{"compound": "cyclo[C(CH2CH3)CH2CH2CHCHCH]* + * → cyclo[C(CH2CH3)CH2CHCHCHCH]* + H* over Ru(0001)", "method": "optB88-vdW//rev-vdW-DF2", "remark": "the same calculation in rev-vdW-DF2 missed its lab check", "activation barrier from the adsorbed reactant [eV]": 0.08, "energy of the transition state relative to the gas-phase reactant [eV]": -2.26}
{"compound": "the reaction MoO(CH2CHCHCH2)* → MoO* + CH2CHCHCH2* on Mo(110)", "method": "rev-vdW-DF2", "remark": "this method missed its lab check; close to its periodic image, so may depend on the cell's size", "activation barrier from the adsorbed reactant [eV]": 1.00}